Formula & Symmetry & Method & Result \\
\hline
NbMo$_{11}$Al$_4$ & I$\bar{4}$2m & DFT (PBEsol) & electronic density of states near the Fermi level (within about 0.4 eV) 0.412 states/eV per atom \\
TlBi$_2$Cl$_7$ & P$\bar{1}$ & HISS+SOC & theoretical width of the largest electronic gap close to E$_F$ 3.933 eV; theoretical highest occupied to lowest unoccupied eigenvalue gap 3.933 eV \\